IrCoNiSi6 [I4mm], (100) surface, 5.8 Å film | DFT (PBE) | work function: 4.9 eV